Calculated properties

YCo2P2 [P4/nmm] was studied in r2SCAN, where its μ0M equals 0.11 T and its degree of spin polarisation at the Fermi energy equals -5 %.

Ti3FeNi2 [P4/mmm] was studied in r2SCAN, where its formation energy per atom equals -0.3 eV/atom.

Within r2SCAN, Sc4GeP2 [Cmcm] is found to have an elastic stiffness C44 of 46.5 GPa, an elastic stiffness C55 of 52.0 GPa and an elastic stiffness C66 of 71.2 GPa.

RbNaUCl6 [P-31c] was studied in r²SCAN+U, where its μ0M equals 0.075 T.

Sr3CaRh8 [R3m] was studied in r2SCAN, where its net spin moment equals 0.2 μB/atom.

Within r2SCAN, YVRh2Sb2 [Pmn21] is found to have an energy above the convex hull of 0.0 meV per atom, an atomisation energy per atom of 4.93 eV/atom, a mass density of 7.94 g cm⁻³ and an energy of formation including the spin-orbit interaction of -0.802 eV/atom.

Within r²SCAN+rVV10, Na2TlReCl8 [P2/m] is found to have a closest Re–Cl contact distance of 2.35 Å, a closest Tl–Cl contact distance of 2.66 Å and a closest Na–Cl contact distance of 2.69 Å.

Within HSE06, BaCo2P2 [P3221] is found to have a computed minimum direct band gap of 0.71 eV, a computed band gap in the presence of spin-orbit coupling of 0.55 eV and a computed SOC-corrected minimum direct gap of 0.62 eV.

Within r2SCAN, SiO2 (silicon(IV) oxide) [P2/c] is found to have a mass density of 1.76 g cm⁻³. Experimentally, SiO2 (hexagonal quartz-like) has a density of 2.65 g/cm³.

Ti2VAl [Fm-3m] was studied in r2SCAN, where its volume per atom equals 16 A^3/atom.

YZrAu2 [Amm2] was studied in r2SCAN, where its ε″ (interband, 0.5 eV) equals 65, its ε″ (interband, 0.75 eV) equals 49, its ε″ (interband, 1 eV) equals 36, its ε″ (interband, 1.25 eV) equals 28, its ε″ (interband, 1.5 eV) equals 23 and its ε″ (interband, 2 eV) equals 16.

Mn2(SO4)3 (dimanganese trisulfate) [P21/c] was studied in r²SCAN+U, where its elastic stiffness C46 equals -5.0 GPa.

AgTa2F12 [P-1] was studied in r²SCAN+rVV10 shifted to the HSE06 gap, where its n(0) equals 1.58, its high-frequency dielectric constant ε∞ equals 2.50, its refractive index at 589 nm equals 1.60, its long-wavelength Δn equals 0.081, its refractive-index anisotropy at 589 nm equals 0.094 and its Abbe number Vd equals 40.

Within r²SCAN+rVV10, C8H14N2O5 [Cc] is found to have a formation energy per atom of -0.5 eV/atom.

Sr2Au2In3 [C2/m] was studied in r2SCAN, where its electron occupation of the 5d subshell per gold atom equals 9.7, its gold 5d band centre (filled states only, Fermi level at zero) equals -4.85 eV, its electron occupation of the 5s subshell per indium atom equals 1.4, its indium 5s band centre (filled states only, Fermi level at zero) equals -5.42 eV, its electron occupation of the 5p subshell per indium atom equals 2.5 and its indium 5p band centre (filled states only, Fermi level at zero) equals -2.62 eV.

Within r2SCAN, Mg4NiIrIn2 [P-6m2] is found to have a spectral reflectance R(λ) at 450 nm of 52 %, a spectral reflectance R(λ) at 550 nm of 55 %, a spectral reflectance R(λ) at 633 nm of 59 % and a spectral reflectance R(λ) at 650 nm of 61 %.

Mn2RhPd [Cmmm] was studied in r2SCAN (remark: metallic, and in good metals electrons carry most of the heat), where its bulk/shear modulus ratio equals 2.18, its longitudinal elastic wave velocity (vl) equals 5.19 km/s, its transverse speed of sound equals 2.77 km/s, its average elastic wave velocity vm equals 3.09 km/s, its Debye temperature equals 379 K and its κph,min equals 1.0 W/mK.

SrPbI4 [P2/m] was studied in r²SCAN+rVV10 shifted to the HSE06 gap, where its n(0) equals 2.16, its high-frequency dielectric constant ε∞ equals 4.67, its refractive index at 589 nm equals 2.28, its long-wavelength Δn equals 0.048, its refractive-index anisotropy at 589 nm equals 0.062 and its Abbe number Vd equals 13.

Ca2Zn3Ge [Pmc21] was studied in r2SCAN, where its elastic stiffness C11 equals 122 GPa, its elastic stiffness C12 equals 44.4 GPa, its elastic stiffness C13 equals 23.6 GPa, its elastic stiffness C22 equals 96.4 GPa, its elastic stiffness C23 equals 28.2 GPa and its elastic stiffness C33 equals 96.2 GPa.

Within r²SCAN+rVV10, Pb2GeI6 [R-3m] is found to have an in-plane electron effective mass m*ab of 0.28 m0.

hexagonal potassium germanium fluoride [P63mc] was studied in r2SCAN, where its valence-band hole effective mass within the ab plane equals 14 m0 and its hole eff. mass (c direction) equals 20 m0.

Within r2SCAN, ScNiGaN [P4/nmm] is found to have an elastic stiffness C11 of 205 GPa, an elastic stiffness C12 of 122 GPa, an elastic stiffness C13 of 111 GPa, an elastic stiffness C33 of 268 GPa, an elastic stiffness C44 of 50.7 GPa and an elastic stiffness C66 of 105 GPa.

Ba2Pd6SiSb [R-3m] was studied in r2SCAN, where its Vzz(Ba) equals -4.87 ×10²¹ V/m², its (Vxx − Vyy)/Vzz at the Ba site equals 0.00, its magnitude of e²qQ/h at the Ba site equals 27.8 MHz, its highest pure quadrupole resonance frequency of barium equals 13.9 MHz, its Vzz(Pd) equals -10.1 ×10²¹ V/m² and its (Vxx − Vyy)/Vzz at the Pd site equals 0.81.

Sc2Zr3Zn3 [Immm] was studied in r2SCAN, where its formation energy per atom equals -0.2 eV/atom.